DFT results

At the r²SCAN level, rhombohedral Al6La2PdSi4 (space group R-3m) (remark: metallic, and in good metals electrons carry most of the heat) shows a Pugh's ductility index (B/G) of 1.82, a longitudinal sound velocity of 6.03 km s⁻¹, a speed of sound (transverse waves) of 3.40 km s⁻¹, an average sound velocity of 3.78 km s⁻¹, a θ_Debye of 410 K and a κph,min of 0.95 W/(m K).